Simulation summary

Within HSE, layered LiRhO2 (R-3m) is found to have a calculated band gap of 3.38 eV. Within HISS, a (100) slab of Y2Al3Si2 (C2/m) (9.9 Å thick layer) is found to have an electron work function of 3.69 eV. Within MACE-MPA-0 (machine-learned potential), corundum-type titanium(III) oxide is found to have a bulk elastic modulus of 209 GPa. Experimentally, it has a bulk modulus of 208 GPa. A (100) slab of Rh2Pt (I4/mmm) (6.8 Å thick layer) was studied in r2SCAN+SOC (remark: doubtful: it includes the strain energy of another functional's geometry), where its surface formation energy equals 2.42 J/m^2. A (110) slab of Ca3Pd4Bi2 (C2/m) (8.4 Å thick layer) was studied in r²SCAN, where its electron work function equals 3.56 eV. Within GGA-PBEsol, sulfur incorporated on the tellurium sublattice in Cd2HgSe2Te (P3m1) (site fraction 1/4) is found to have a ΔE_sub of -0.29 eV. Neutral interstitial carbon in Ba2Pd6SiP (R-3m) (periodic cell with 30 atoms) was studied in HSEsol, where its electronic DOS in a window of about ±0.4 eV centered on the Fermi energy equals 0.253 states/eV per atom. Within LDA, a neutral Ca vacancy in Ca2Pt7CuP3 (I-4m2) (26-atom cell, from the pure elements) (remark: doubtful: it includes the strain energy of another functional's geometry) is found to have a ΔEf of 4.87 eV. A neutral chromium antisite on the tin site in Fe2CrCSn (P4/mmm) (periodic cell with 30 atoms) was studied in r²SCAN (remark: doubtful), where its electronic DOS in a window of about ±0.4 eV centered on the Fermi energy equals 0.672 states/eV per atom, its spin polarization P close to the Fermi level equals -24.89 %, its total spin magnetic moment of the cell equals 36.42 Bohr magnetons and its largest atomic spin magnetic moment equals 3.663 Bohr magnetons. Within HSE, Hf2CrSi2 (P4/mbm) is found to have an electronic DOS in a window of about ±0.2 eV centered on the Fermi energy of 0.327 states/eV per atom. A (10-10) slab of VAl5 (P6_322) (12.6 Å thick layer) was studied in r2SCAN+D3(BJ) (remark: doubtful), where its magnetization M equals 0.16 μB per atom. Within r2SCAN+SOC, a neutral arsenic vacancy (site 8 of 8) in ordered In0.375Ga0.625As (P1) (32-atom supercell, elemental reference states) (remark: doubtful: it includes the strain energy of another functional's geometry) is found to have a ΔEf of 3.07 eV.